DFT results

We ran r²SCAN+rVV10 on a Pca2_1 Hf0.5Zr0.5O2 (001) slab in vacuum (6 cation layers) (1 O removed per 26 Å² on each side and 2 Cl added for each one removed, polar axis along [001], Hf and Zr on alternating planes, faces identified by the as-cut polarization) (remark: not checked against measurements; the film left that phase as it relaxed, and what it became depends on the search) and found that its mean bond length of Cl bound to 1 cation (at the polarization's negative face) is 2.39 Å and its mean Bader charge of Cl bound to 1 cation (at the polarization's negative face) is -0.62 e.